First-principles data

Task: estimate the DFT-PBEsol result for phosphorus incorporated on the boron sublattice (PB) in Fe7B3 (P63mc, #186) (sublattice concentration 1/12).
Answer: near-Fermi-level density of states (DOS, window half-width ≈ 0.4 eV) 0.864 states/eV per atom, spin polarization near the Fermi level -14.55 %, M_tot per cell 48.03 μB and largest atomic spin magnetic moment 1.937 μB